First-principles data

| Crystal | Space group | System | Functional | Remark | Result |
|---|---|---|---|---|---|
| ScInN2 | R-3m, rhombohedral | - | DFT-PBEsol | - | elastic Debye temperature 621.7 K |
| Sr2ScNbO6 | C2/m, monoclinic | - | vdW-DF-cx | doubtful | hole mass (harmonic mean over directions) 2.064 m_e |
| GaAl3As3Sb | Pmm2 | - | DFT-PBEsol | - | longitudinal speed of sound in a polycrystal 5.198 km/s; transverse speed of sound in a polycrystal 2.938 km/s; elastic Debye temperature 336.0 K |
| Bi12SnO20 | I23, cubic | - | DFT (LDA) | doubtful: it includes the strain energy of another functional's geometry | formation energy -1.28 eV per atom |
| In4S2Te3Se | P1, triclinic | -1% biaxial strain in the (010) plane | DFT-PBEsol | - | lowest optical phonon at the zone centre (negative if imaginary) 30.55 cm⁻¹ |
| Sr4As | Pm-3m, cubic | on the lattice of Ba4As | HISS+SOC | - | calculated band gap 0.00 eV |
| K2AcScSe4 | P2/m, monoclinic | - | r2SCAN+SOC | - | volume 30.5 Å³ per atom |
| Cs2HfF6 | Fm-3m, cubic | - | DFT (LDA) | - | electron effective mass 0.50 electron masses |
| VTiTaO6 | P42nm, tetragonal | - | r2SCAN+rVV10 | - | largest spin moment on one atom 1.577 μB |
| Zr5TiSn2 | I4/mmm, tetragonal | - | DFT-HSE06 | - | volume 21.5 Å³ per atom |
| Ca2SiTe4 | I-42m, tetragonal | - | DFT-PBEsol | - | hole mass (harmonic mean over directions) 1.028 m_e |
| Zn4SeS2Te | I-4, tetragonal | +2% biaxial strain in the (100) plane, other dimensions held | DFT-PBEsol | - | static dielectric constant 10.9 |
| WFe4 | I4/mmm, tetragonal | - | SCAN | - | density of states within about 0.2 eV of the Fermi level 0.564 states/eV per atom; spin polarisation near the Fermi level 21.61 %; largest spin moment on one atom 2.689 μB |
| ZrRu4Al3 | P4/mmm, tetragonal | - | DFT-r2SCAN | - | volume 14.3 Å³ per atom |
| Re3Ag | Cmmm, orthorhombic | - | DFT (LDA) | - | density of states within about 0.2 eV of the Fermi level 0.741 states/eV per atom; mean Fermi velocity 5.621 10⁵ m/s |
| YGaH6 | R-3m | +2% biaxial strain in the (0001) plane | HISS | - | calculated band gap 0.00 eV |
| MgCu2GeSe4 | I-42m | +1.5% uniaxial strain along [001] | DFT-PBEsol | - | energy relative to the unstrained cell 0.614 meV/atom; uniaxial stress, positive in tension 0.597 GPa |
| 4H hexagonal Ag | - | +1.2% uniaxial strain along [11-20] | TM | - | density of states within about 0.2 eV of the Fermi level 0.276 states/eV per atom; mean Fermi velocity 13.37 10⁵ m/s; energy relative to the unstrained cell 0.897 meV/atom; uniaxial stress, positive in tension 1.338 GPa |
| PdSnSe2 | R-3m | - | DFT-PBEsol | - | lowest optical phonon at the zone centre (negative if imaginary) 89.27 cm⁻¹; resistivity from phonons at 300 K (in the basal plane) 25.61 μΩ cm; resistivity from phonons at 300 K (along c) 24.44 μΩ cm; electron-phonon coupling constant λ 0.892; electrons' mean free path at 300 K 4.030 nm |
| InGa2Sb3 | I-4m2, tetragonal | - | PET-OMAD-S (machine-learned potential) | - | bulk modulus 45 GPa |
| SO2Cl2 | Fdd2, orthorhombic | at 6 GPa | PET-OMat-S+D3(BJ) (machine-learned potential) | - | volume 16.6 Å³ per atom |
| Sr6SSe3Te2 | C2/m, monoclinic | - | PET-OMAD-S+D3(BJ) (machine-learned potential) | - | formation energy -2.03 eV per atom |
| CuCoP | P4/nmm, tetragonal | - | PBEsol+SOC | - | density of states within about 0.2 eV of the Fermi level 0.800 states/eV per atom; largest spin moment on one atom 0.004 μB |
| Ti4Ta3VMn2 | Amm2, orthorhombic | - | DFT-r2SCAN | - | formation energy 0.06 eV per atom |
| ZnSiN2 | R-3m, rhombohedral | +2.4% uniaxial strain along [0001] | PET-MAD-S 1.6 (machine-learned potential) | - | volume 8.7 Å³ per atom |
| AlCl3 | R-3, rhombohedral | at 4.5 GPa | HSE06+D3 | - | calculated smallest direct gap 6.991 eV |
| NiAgCu2 | P4mm | - | DFT-r2SCAN | - | density of states within about 0.2 eV of the Fermi level 0.487 states/eV per atom; mean Fermi velocity 5.461 10⁵ m/s; Drude plasma energy (mean over directions) 5.963 eV; Drude plasma energy (in the basal plane) 5.925 eV; Drude plasma energy (along c) 6.040 eV; resistivity times mean free path, ρλ (mean over directions) 8.914 10⁻¹⁶ Ω m² |
| BaNiSnSb | Cmcm, orthorhombic | - | MACE-MPA-0 (machine-learned potential) | - | shear modulus (Hill average) 21.37 GPa; Young's modulus (Hill average) 56.53 GPa; Poisson's ratio (Hill average) 0.323; longitudinal speed of sound in a polycrystal 3.458 km/s; transverse speed of sound in a polycrystal 1.770 km/s; elastic Debye temperature 197.8 K |
| Ti3TaIn2 | P4/mmm, tetragonal | at 10 GPa | DFT (LDA) | - | volume 16.3 Å³ per atom |
| NbMoSe2Te2 | P3m1, trigonal | - | BEEF-vdW | - | density of states within about 0.2 eV of the Fermi level 0.549 states/eV per atom; largest spin moment on one atom 0.000 μB |
| CsRbK2I4 | P2/m | - | DFT-r2SCAN | - | lattice constant a 8.983 Å; lattice constant b 5.178 Å; lattice constant c 9.034 Å; density 3.367 g/cm³; mean distance to the nearest neighbour 3.611 Å; β of the conventional cell 109.3 ° |
| ZnHgSeTe | P3m1, trigonal | - | DFT-r2SCAN | - | volume 28.9 Å³ per atom |